| Compound | Space group | Case | Method | Remark | Result |
|---|---|---|---|---|---|
| α-Al2O3 | R-3c | Y on Al's site next to a vacancy of Al, charge -3, atom: Y with 7 O at 1.98 to 2.84 Å, part of the defect | PBEsol ΔSCF on r2SCAN geometries | such values missed their lab check, which had only other elements | Y 3d binding energy minus that of yttrium substituting for aluminum in charge state 0 -1.22 eV |
| cubic calcium fluoride | Fm-3m | Y-vacancy pair (Y(Ca)–V(F)), charge 0, atom: Y with 7 F at 2.29 to 2.50 Å, part of the defect | PBEsol ΔSCF on r2SCAN geometries | such values missed their lab check, which had only other elements; less sure, as charge may have moved towards the hole | Y 3d binding energy minus that of yttrium substituting for calcium in charge state +1 -2.20 eV |
| hexagonal lanthanum oxide | P-3m1 | Ge-Y pair (Ge(La)–Y(La)), charge -3, atom: Y with 7 O at 2.16 to 3.07 Å, part of the defect | PBEsol ΔSCF on r2SCAN geometries | such values missed their lab check, which had only other elements | Y 3d binding energy minus that of yttrium substituting for lanthanum in charge state 0 -0.73 eV |
| monoclinic zirconia | P21/c | Y-Y pair (Y(Zr)–Y(Zr)), charge 0, atom: Y with 6 O at 2.16 to 2.31 Å, part of the defect | r2SCAN ΔSCF | such values missed their lab check, which had only other elements | Y 3d binding energy minus that of yttrium substituting for zirconium in charge state -1 0.45 eV; Y 3d initial-state CLS vs. Y_Zr (q = -1) 0.47 eV; final-state contribution to the Y 3d core-level shift relative to Y on the Zr site in charge state -1 -0.02 eV |